Calculated properties

Nb2Co2CuAg (space group Pmma); r2SCAN+rVV10; near-Fermi-level density of states (DOS, window half-width ≈ 0.4 eV): 0.954 states/eV per atom; spin polarization near E_F: -0.49 %; largest atomic spin magnetic moment: 1.665 μB
L10 FePd, treated as non-magnetic; GGA-PBE; near-Fermi-level density of states (DOS, window half-width ≈ 0.4 eV): 2.329 states/eV per atom; ΔE relative to the FM-initialized calculation: 873.3 meV per Fe atom
ZrNb2TaSi8 (space group C222); WC; near-Fermi-level density of states (DOS, window half-width ≈ 0.4 eV): 0.292 states/eV per atom
FePt2Ni9 (space group Cmmm); GGA-PBE; near-Fermi-level density of states (DOS, window half-width ≈ 0.4 eV): 1.286 states/eV per atom; spin polarization near E_F: -55.98 %; largest atomic spin magnetic moment: 2.919 μB
VSiC2 (space group P3m1), spins antiparallel between neighbouring (10-10) planes; GGA-PBE; near-Fermi-level density of states (DOS, window half-width ≈ 0.4 eV): 0.559 states/eV per atom; largest atomic spin magnetic moment: 0.000 μB; energy relative to the ferromagnetically initialized configuration: 9.68 meV per V atom
In6GaSb7 (space group R3m), (0001) in-plane biaxial strain of -1.6%; revPBE (remark: doubtful); near-Fermi-level density of states (DOS, window half-width ≈ 0.4 eV): 0.038 states/eV per atom
W3Hf5Si6Ge2 (space group Pmm2), [010] axis strained by +2.4%, remaining dimensions unchanged; GGA-PBEsol; near-Fermi-level density of states (DOS, window half-width ≈ 0.4 eV): 0.443 states/eV per atom; strain energy per atom: 7.805 meV per atom; σ_uniaxial (tensile > 0): 6.353 GPa
Ag2CuSn (space group P3m1), at 8 GPa; revPBE+SOC; near-Fermi-level density of states (DOS, window half-width ≈ 0.4 eV): 0.335 states/eV per atom